DFT results

aqueous [TiF<sub>6</sub>]²⁻ ion, octahedrally coordinated, singlet spin state by B3LYP-D4/C-PCM with no outer waters → bond length from Ti to F 1.884 Å